adsorbed magnesocene on an adsorbate-free Ti(0001) surface (0.84 intact molecules per nm²) was studied in r2SCAN+rVV10 (remark: the slab's magnetism is unchecked; the slab's magnetism is probably much exaggerated; at best metastable, as a reacted form is lower in r2SCAN+rVV10), where its deformation energy of the substrate equals 0.54 eV, its adsorbate preparation energy equals 4.51 eV, its E_int between the deformed adsorbate and surface equals -8.17 eV and its dispersion component of the adsorption energy from the nonlocal correlation functional equals -0.68 eV.
Within r2SCAN meta-GGA, a Si dangling bond (backed by three Si, a centre of the Pb family) with added O near the interface of interface between Si4O5N2 and Si(001) (at a depth of 0.9 Å in the Si from interface 1) (remark: one site in one model; the site was built around H, so may be tight; a lower structure may be missing; the passivant also bonds to other atoms; its rebonding leaves an atom further out short of a bond; not checked against measurements) is found to have a reaction energy ΔE for passivation with a reservoir of O2 molecules (Fermi level in the middle of the silicon band gap, negative when exothermic) of -3.73 eV and a reaction energy for defect + H2O → passivated defect + H2 (negative if exothermic), Fermi level at midgap of Si of -1.24 eV.